With ωB97M-V//PBE0-D3(BJ), we obtain for gaseous Pt(hfac)2 (hfac: hexafluoroacetylacetonato) a ground-state spin multiplicity of 1.